Calculated properties

According to r2SCAN, Al₄CON₂ [I-42m] (remark: signs depend on the cell's orientation) has a r41^ion of -0.73 pm/V and a r63^ion of -0.71 pm/V.